Q: What does HSE06 on r2SCAN geometries give for an O atom (of a hydroxyl; neighbours Ga at 2.12 Å (which has 5 O), In at 2.15 Å (5 O), In at 2.27 Å (6 O); H at 0.975 Å; 0.97 Å from the defect) at interstitial H (charge -1; as a hydroxyl; nearest metals In at 2.4 Å, Ga at 2.5 Å, In at 2.8 Å, In at 2.8 Å and In at 3.2 Å) in amorphous In-Ga-Zn oxide (In:Ga:Zn = 2:1:1) (remark: such values missed their lab check; a learned potential made the glass; it may ionize in a larger cell; metals trap two of the electrons, and in HSE06 such forms are almost never as stable as charge +1; includes a lasting rearrangement of the glass)?
A: The ¹⁷O quadrupole coupling constant (C_Q) is -5.07 MHz and the EFG asymmetry parameter η is 0.26.

Task: estimate the r²SCAN result for an Hf atom occupying an W site in amorphous W₄N (sample mean, one value per site) (remark: not checked against measurements; a learned potential made the glass; only 2 sites gave a value; sites were chosen for an easy hop of the host's atom).
Answer: binding energy to a neighboring W vacancy (positive = attractive) 0.49 eV and Q − Q_self for the vacancy hop, with W as the self-diffusing atom (barrier difference less binding) -1.42 eV

Q: What does rev-vdW-DF2 give for I loss from SiH₂I₂* to give SiH₂I* and I* on the Si-terminated (111) facet of NiSi₂ already carrying 15.6 Si adatoms per nm² (lateral cell area: 1.15 nm²) (remark: this method missed its lab check on clean surfaces' barriers)?
A: The transition-state energy relative to the adsorbed reactant is 0.37 eV, the transition-state energy referenced to the vapour-phase reactant is -0.12 eV and the transition-state destabilization relative to the clean surface, both energies referenced to the gas (positive = less stable) is 0.18 eV.

Task: estimate the PBEsol on HSE06 geometries result for a defect pair of substitutional Hf on the Al site and substitutional O on the N site (Hf(Al)–O(N)) in AlN (aluminium nitride) (charge +1, spin 1/2, about C1 symmetry, nucleus: N with 3 Al at 1.87 to 1.90 Å and 1 Hf at 2.10 Å, 2.1 Å from the atom with the most spin).
Answer: a_iso(¹⁴N) 14.8 MHz, ¹⁴N anisotropic hyperfine constant b (A∥ = a + 2b) 1.80 MHz, CQ(¹⁴N) -0.71 MHz and spin-up minus spin-down electron count in the atom's Voronoi cell 0.044 electrons